Simulation summary

Task: estimate the HISS result for ScMnPb in P63/mmc (remark: doubtful).
Answer: lowest optical phonon at the zone centre (negative if imaginary) 49.10 cm⁻¹

Task: estimate the DFT-HSE06 result for LiAgGa2S4 in I-42m ((001) plane strained biaxially by +2.4%).
Answer: lowest optical phonon at the zone centre (negative if imaginary) 64.27 cm⁻¹

Task: estimate the HSEsol result for AlNbMo4 in P-3m1.
Answer: lowest optical phonon at the zone centre (negative if imaginary) 160.4 cm⁻¹

Task: estimate the DFT-PBEsol result for Na2TeBr4I2 in I4/m.
Answer: lowest optical phonon at the zone centre (negative if imaginary) -32.70 cm⁻¹

Task: estimate the DFT-r2SCAN result for PbS in P21/m (pressurized to 3 GPa).
Answer: lowest optical phonon at the zone centre (negative if imaginary) 37.45 cm⁻¹

Q: What does DFT-r2SCAN give for FrScO2 in P63/mmc?
A: The lowest optical phonon at the zone centre (negative if imaginary) is 35.14 cm⁻¹, the mean electronic relative permittivity is 4.462, the long-wavelength refractive index (mean over directions) is 2.112 and the birefringence (extraordinary less ordinary index) is -0.130.

Task: estimate the DFT-HSE06 result for Ba4PtP in P2/m ((010) plane strained biaxially by +0.5%).
Answer: lowest optical phonon at the zone centre (negative if imaginary) 46.41 cm⁻¹

Task: estimate the rVV10 result for AlSnSe3 in P-31m.
Answer: lowest optical phonon at the zone centre (negative if imaginary) 26.76 cm⁻¹